Simulation summary

We ran transition-state theory on PBEsol with r2SCAN+rVV10's prefactor on a single adsorbed gold atom on (111)-oriented copper strained 3% in biaxial tension (remark: not checked against measurements; only a scale, as the barrier is under 3 kT) and found that its rate per path of hopping in the easiest direction (25 °C) is 6.7e+10 s⁻¹, its rate per path of hopping in the easiest direction (100 °C) is 1.2e+11 s⁻¹, its rate per path of hopping in the easiest direction (250 °C) is 2.3e+11 s⁻¹ and its rate per path of hopping in the easiest direction (400 °C) is 3.4e+11 s⁻¹.
We ran transition-state theory on RPBE with r2SCAN+rVV10's prefactor on a hafnium adatom on platinum (100) (remark: the same calculation in r2SCAN+rVV10 missed its lab check on barriers) and found that its rate per path of hopping in the easiest direction (25 °C) is 2.6e-14 s⁻¹, its rate per path of hopping in the easiest direction (100 °C) is 4.3e-09 s⁻¹, its rate per path of hopping in the easiest direction (250 °C) is 0.0038 s⁻¹ and its rate per path of hopping in the easiest direction (400 °C) is 7.6 s⁻¹.